Compound	Symmetry	Theory	Hole mass (harmonic mean over directions) [m_e]
Zn4SSe2Te	Amm2, No. 38	vdW-DF-C09	0.241